compound, space group, method, result
AgCoPaO4, Imma, r2SCAN+U, minimum Co–O interatomic distance 2.10 Å; minimum Pa–O interatomic distance 2.14 Å; minimum Ag–O interatomic distance 2.29 Å
C14H19NO5S, P21, r2SCAN+rVV10, minimum H–N interatomic distance 1.02 Å; minimum C–H interatomic distance 1.08 Å; minimum C–O interatomic distance 1.21 Å; shortest C–C bond length 1.39 Å; minimum O–S interatomic distance 1.43 Å; minimum C–N interatomic distance 1.47 Å
V4CTe5, C2/m, r2SCAN+rVV10, minimum V–C interatomic distance 1.94 Å; minimum V–Te interatomic distance 2.64 Å
Ti2Mo6Al, C2/m, r²SCAN, shortest Mo–Mo bond length 2.56 Å; minimum Ti–Mo interatomic distance 2.69 Å; minimum Mo–Al interatomic distance 2.74 Å
Cr3NiP2, Pmc21, r²SCAN, minimum Ni–P interatomic distance 2.19 Å; minimum Cr–P interatomic distance 2.28 Å
Ba2BiMnTe5, Cmc21, r2SCAN+rVV10, minimum Mn–Te interatomic distance 2.64 Å; minimum Bi–Te interatomic distance 2.95 Å; minimum Ba–Te interatomic distance 3.46 Å
Sc4IrAg3, R-3m, r²SCAN, minimum Sc–Ir interatomic distance 2.76 Å; minimum Sc–Ag interatomic distance 2.84 Å
Na6ZnCl8, Fm-3m, r²SCAN, minimum Zn–Cl interatomic distance 2.50 Å; minimum Na–Cl interatomic distance 2.78 Å
Sc6MgRh5, Immm, r²SCAN, minimum Sc–Rh interatomic distance 2.76 Å; minimum Sc–Mg interatomic distance 2.87 Å
CaCu5, P6/mmm, r²SCAN, shortest Cu–Cu bond length 2.47 Å; minimum Ca–Cu interatomic distance 2.92 Å
MgIr5, R32, r²SCAN, shortest Ir–Ir bond length 2.66 Å; minimum Mg–Ir interatomic distance 2.71 Å
Ge2SbO6, C2/c, r²SCAN, minimum Ge–O interatomic distance 1.74 Å; minimum Sb–O interatomic distance 2.01 Å
Ca15NiIr4O24, C2, r2SCAN+U, minimum Ir–O interatomic distance 1.99 Å; minimum Ni–O interatomic distance 2.13 Å; minimum Ca–O interatomic distance 2.30 Å
TaMo2Te2Se4, P3m1, r2SCAN+rVV10, minimum Mo–Se interatomic distance 2.55 Å; minimum Ta–Te interatomic distance 2.78 Å
HfRhPdSn, F-43m, r²SCAN, minimum Hf–Rh interatomic distance 2.82 Å; minimum Pd–Sn interatomic distance 2.82 Å; minimum Rh–Sn interatomic distance 2.82 Å
BaHg(SeO3)2, R-3, r²SCAN, minimum Se–O interatomic distance 1.71 Å; minimum Hg–O interatomic distance 2.41 Å; minimum Ba–O interatomic distance 2.79 Å
Pt8In2As, P4/mmm, r²SCAN, minimum Pt–As interatomic distance 2.52 Å; minimum Pt–In interatomic distance 2.83 Å; shortest Pt–Pt bond length 2.83 Å
Zr3PbO, Cmcm, r²SCAN, minimum Zr–O interatomic distance 2.31 Å; minimum Zr–Pb interatomic distance 2.98 Å
BaAcMnN4, P21/m, r²SCAN, minimum Mn–N interatomic distance 1.67 Å; minimum Ac–N interatomic distance 2.59 Å; minimum Ba–N interatomic distance 2.74 Å
C15H10ClFO2S, P-1, r2SCAN+rVV10, minimum C–H interatomic distance 1.08 Å; minimum C–F interatomic distance 1.36 Å; minimum C–O interatomic distance 1.37 Å; shortest C–C bond length 1.38 Å; minimum O–S interatomic distance 1.50 Å; minimum C–Cl interatomic distance 1.73 Å
MnNiCu2, I4/mmm, r²SCAN, shortest Cu–Cu bond length 2.51 Å; minimum Mn–Ni interatomic distance 2.51 Å
Ca2PdZn2P3, P63/mmc, r²SCAN, minimum Pd–P interatomic distance 2.33 Å; minimum Zn–P interatomic distance 2.43 Å; minimum Ca–P interatomic distance 2.95 Å
C10H14O3, P21, r2SCAN+rVV10, minimum H–O interatomic distance 1.02 Å; minimum C–H interatomic distance 1.09 Å; minimum C–O interatomic distance 1.25 Å; shortest C–C bond length 1.37 Å
Y3O3Se, R-3, r²SCAN, minimum Y–O interatomic distance 2.25 Å; minimum Y–Se interatomic distance 2.94 Å